DFT results

crystal  space group  system  expt.  method  remark  calculated electronic band gap [eV]
wurtzite MgTe  -  +1.5% biaxial strain in the (0001) plane  unstrained MgTe (β, wurtzite, P63mc): band gap 3.49 eV (direct)  HSE06@PBE  -  2.96
WMo3O12  Pm  -2.4% biaxial strain in the (001) plane  -  B3LYP  -  2.53
skutterudite CoP<sub>3</sub>  -  +1.5% biaxial strain in the (111) plane  unstrained CoP3 (skutterudite, Im-3): band gap 0.43 eV (298 K)  GGA-PBEsol  -  0.00
NaCl-type NW  -  -  -  r²SCAN+SOC  -  0.00
AlGaInP<sub>3</sub>  P3m1, No. 156  +1.5% shear strain between [0001] and [11-20]  -  GW (G₀W₀@PBE)  -  1.62
MgS<sub>2</sub>Sn  -  sheet, +4% uniaxial strain along a shortest lattice vector, other dimensions held  -  HSE06@PBE  -  2.03
Cs<sub>2</sub>S<sub>3</sub>  Cmc2<sub>1</sub>, No. 36  +1% biaxial strain in the (010) plane  -  HSE  -  2.39
Cd<sub>3</sub>S<sub>2</sub>Se  P3m1, No. 156  +0.75% biaxial strain in the (0001) plane  -  LDA  -  0.43
C15 MgZn2  Fd-3m  -  MgZn2 (P63/mmc): band gap 0 eV (metallic, no gap)  GGA-PBEsol  -  0.00
ordered Ta<sub>0.25</sub>Nb<sub>0.75</sub>N  R-3m, No. 166  -  -  r²SCAN  -  0.00
tetragonal perovskite KNbO<sub>3</sub>  -  -2.25% uniaxial strain along [110], other dimensions held  -  r²SCAN+D3(BJ)-ATM  -  2.07
B1 CSi  -  -  CSi (2H, P63mc): band gap 3.3 eV (indirect)  PBEsol+D3(BJ)  -  0.00
Ba<sub>2</sub>HfO<sub>6</sub>Ru  P4/mmm, No. 123  +0.8% biaxial strain in the (001) plane  -  HSE03  not the ground state  0.00
ordered In<sub>0.25</sub>Ga<sub>0.25</sub>Al<sub>0.5</sub>N  P3m1, No. 156  +2% uniaxial strain along [0001]  -  PBE0@PBE  -  2.77
CuMo  P4/nmm, No. 129  -  -  GGA-PBEsol  -  0.00
ordered Sn<sub>0.75</sub>Ge<sub>0.25</sub>S<sub>2</sub>  -  sheet, +1% uniaxial strain along a shortest lattice vector  -  HSE  -  2.04
C<sub>2</sub>SiTi  P3m1, No. 156  -  -  GW (G₀W₀@PBE)  -  1.69
ordered Ga<sub>0.25</sub>In<sub>0.75</sub>P<sub>0.25</sub>Sb<sub>0.5</sub>As<sub>0.25</sub>  Pm, No. 6  -  -  LDA  -  0.00
ordered In<sub>0.875</sub>Ga<sub>0.125</sub>P<sub>0.5</sub>As<sub>0.5</sub>  Pmm2, No. 25  +1.6% biaxial strain in the (001) plane  -  GGA-PBE  -  0.00
Ti2WGe6  C222  +1.5% biaxial strain in the (001) plane  -  r²SCAN  -  0.00
wurtzite SZn  P6<sub>3</sub>mc, No. 186  -  band gap 3.91 eV (2H, 2 K, gap at Gamma)  GGA-PBEsol  -  2.16
zinc-blende InP  -  -  band gap 1.34 eV (zincblende, 300 K)  GW (G₀W₀@LDA)  -  0.99
Ba<sub>2</sub>O<sub>6</sub>PbTi  Amm2, No. 38  -  -  r²SCAN  doubtful  0.94
BaInScSi<sub>2</sub>  Cmmm, No. 65  +1.2% biaxial strain in the (001) plane  -  r²SCAN  -  0.00